Task: estimate the PBE+D3(BJ) result for Cl on the Te site (Cl<sub>Te</sub>) in Ga<sub>4</sub>TeSe<sub>2</sub>S (space group P2/m) (25% Cl).
Answer: theoretical gap between filled and empty levels 0.000 eV

Q: What does DFT (PBEsol) give for In on the Ge site (In<sub>Ge</sub>) (site 2 of 2) in Ge<sub>2</sub>BiSb<sub>3</sub>Te<sub>8</sub> (space group P1) (1 in 4)?
A: The theoretical gap between filled and empty levels is 0.000 eV.

Q: What does DFT-LDA give for As on the Se site (As<sub>Se</sub>) (next to 3 Ti) in ZrTiS<sub>2</sub>Se<sub>2</sub> (space group P3m1) (25% As)?
A: The theoretical gap between filled and empty levels is 0.000 eV.

Task: estimate the HSE06@PBE result for C on the N site (C<sub>N</sub>) (site 4 of 4) in Mg<sub>2</sub>SnGeN<sub>4</sub> (space group Pc) (12.5% C).
Answer: theoretical gap between filled and empty levels 1.397 eV, net spin moment of the cell 1 μB and largest spin moment on one atom 0.217 μB

Task: estimate the DFT (PBEsol) result for S substituting for As (next to 3 Ga and 1 In) in InGa2Al2As5 (space group Cm) (1 in 15).
Answer: theoretical gap between filled and empty levels 0.000 eV

Q: What does GFN1-xTB (tight binding) give for neutral S on the Pt site (S<sub>Pt</sub>) in PtS<sub>2</sub> (space group P-3m1) (27-atom cell)?
A: The theoretical gap between filled and empty levels is 0.000 eV.

Q: What does DFT-LDA give for N on the O site (N<sub>O</sub>) (next to 2 Nb) in K<sub>2</sub>SbNbO<sub>6</sub> (space group Amm2) (16.7% N)?
A: The theoretical gap between filled and empty levels is 0.000 eV.

Q: What does r2SCAN meta-GGA give for Bi substituting for S (site 1 of 2) in Hg2SSe (space group P3m1) (1 in 8) (remark: doubtful: the moment doesn't fit the electron count, so bands are partly filled on this k-mesh)?
A: The theoretical gap between filled and empty levels is 0.000 eV.

Task: estimate the DFT (PBE) result for Sb on the Se site (Sb<sub>Se</sub>) in NaCuSe (space group Cmme) (under +0.8% of biaxial strain in the (110) plane, 12.5% Sb).
Answer: theoretical gap between filled and empty levels 0.000 eV

Q: What does DFT (PBE) give for a neutral As-on-Al antisite (site 3 of 6) in GaAl6As7 (space group Cm) (42-atom cell)?
A: The theoretical gap between filled and empty levels is 0.284 eV.

Task: estimate the GFN1-xTB (tight binding) result for a neutral Se vacancy (site 3 of 4) in WMoS2Se2 (space group P3m1) (36-atom cell) (remark: doubtful: it relaxed to a cell whose proportions differ from the given one's by over 8%).
Answer: theoretical gap between filled and empty levels 0.021 eV

Q: What does DFT (PBEsol) give for Ge substituting for Ga in In3GaPSb3 (space group Pmm2) (1 in 4)?
A: The theoretical gap between filled and empty levels is 0.000 eV.